DFT results

Calculations on the monoclinic MgV2O6 (10-1)/monoclinic ZnV2O6 (10-1) interface with r2SCAN+rVV10 with HSE06 band edges yield a valence band offset E_v(MgV2O6) − E_v(ZnV2O6) of -0.536 eV and a conduction band offset E_c(MgV2O6) − E_c(ZnV2O6) of -0.138 eV.
Calculations on the trigonal MgCl2 (0001)/hexagonal YCuO2 (11-20) interface with r2SCAN+rVV10 with HSE06 band edges yield a valence band offset E_v(MgCl2) − E_v(YCuO2) of -4.51 eV and a conduction band offset E_c(MgCl2) − E_c(YCuO2) of -1.43 eV.
With r2SCAN+rVV10 with HSE06 band edges, we obtain for the cubic ZnS (110)/orthorhombic CaTiO3 (010) interface, fit 4 a valence band offset E_v(ZnS) − E_v(CaTiO3) of 2.00 eV and a conduction band offset E_c(ZnS) − E_c(CaTiO3) of 1.48 eV.
With r2SCAN+rVV10 with HSE06 band edges, we obtain for the cubic La2Sn2O7 (100)/orthorhombic K2S3 (010) interface a valence band offset E_v(La2Sn2O7) − E_v(K2S3) of 0.0226 eV and a conduction band offset E_c(La2Sn2O7) − E_c(K2S3) of 2.10 eV.
Calculations on the tetragonal WO3 (001)/tetragonal SrWO4 (001) interface with r2SCAN+rVV10 with HSE06 band edges yield a valence band offset E_v(WO3) − E_v(SrWO4) of 0.275 eV and a conduction band offset E_c(WO3) − E_c(SrWO4) of -4.01 eV.
With r2SCAN+rVV10 with HSE06 band edges, we obtain for P3121 GeO2(10-10) on Immm CsS(011) a valence band offset E_v(GeO2) − E_v(CsS) of -4.71 eV and a conduction band offset E_c(GeO2) − E_c(CsS) of -1.98 eV.
With r2SCAN+rVV10 with HSE06 band edges, we obtain for F-43m GaP(110) on R-3c TeO3(01-12) a valence band offset E_v(GaP) − E_v(TeO3) of 2.44 eV and a conduction band offset E_c(GaP) − E_c(TeO3) of 1.51 eV.
With r2SCAN+rVV10 with HSE06 band edges, we obtain for P-3m1 SnSe2(0001) on P21/m PbTi3O7(001) a valence band offset E_v(SnSe2) − E_v(PbTi3O7) of 0.000727 eV and a conduction band offset E_c(SnSe2) − E_c(PbTi3O7) of -2.02 eV.
In experiments on the interface of GaAs with ZnSe, the valence band offset is 0.94 eV (GaAs's edge is the higher, (110) face, ZnSe grown on GaAs, XPS). In experiments on the interface of ZnSe with GaAs, the conduction band offset is 0.26 eV (in size, (001) face, ZnSe on GaAs(001), Zn-rich interface, photoemission). Calculations on the cubic ZnSe (100)/cubic GaAs (100) interface, fit 2 with r2SCAN+rVV10 with HSE06 band edges yield a valence band offset E_v(ZnSe) − E_v(GaAs) of -0.611 eV and a conduction band offset E_c(ZnSe) − E_c(GaAs) of 0.425 eV.
With r2SCAN+rVV10 with HSE06 band edges, we obtain for the cubic KF (100)/cubic ZnS (100) interface a valence band offset E_v(KF) − E_v(ZnS) of -3.75 eV and a conduction band offset E_c(KF) − E_c(ZnS) of 1.25 eV.
Calculations on R-3c Al2O3(11-23) on R-3c CaCO3(10-14) with r2SCAN+rVV10 with HSE06 band edges yield a valence band offset E_v(Al2O3) − E_v(CaCO3) of -1.01 eV and a conduction band offset E_c(Al2O3) − E_c(CaCO3) of 0.0568 eV.
Calculations on I4/mmm Ba2ZrO4(001) on P63mc CdSe(10-10) with r2SCAN+rVV10 with HSE06 band edges yield a valence band offset E_v(Ba2ZrO4) − E_v(CdSe) of -1.25 eV and a conduction band offset E_c(Ba2ZrO4) − E_c(CdSe) of 1.90 eV.
Calculations on Fd-3m Co3O4(100) on Fd-3m CoAl2O4(100) with r2SCAN+rVV10 with HSE06 band edges yield a valence band offset E_v(Co3O4) − E_v(CoAl2O4) of 0.159 eV and a conduction band offset E_c(Co3O4) − E_c(CoAl2O4) of -1.73 eV.
With r2SCAN+rVV10 with HSE06 band edges, we obtain for the cubic NaCl (110)/tetragonal CuInS2 (110) interface a valence band offset E_v(NaCl) − E_v(CuInS2) of -3.08 eV and a conduction band offset E_c(NaCl) − E_c(CuInS2) of 2.42 eV.
With r2SCAN+rVV10 with HSE06 band edges, we obtain for the cubic NaBr (110)/orthorhombic InVO4 (011) interface, fit 2 a valence band offset E_v(NaBr) − E_v(InVO4) of 0.226 eV and a conduction band offset E_c(NaBr) − E_c(InVO4) of 0.915 eV.
Calculations on the cubic CsF (100)/cubic BaF2 (110) interface with r2SCAN+rVV10 with HSE06 band edges yield a valence band offset E_v(CsF) − E_v(BaF2) of 1.10 eV and a conduction band offset E_c(CsF) − E_c(BaF2) of -0.391 eV.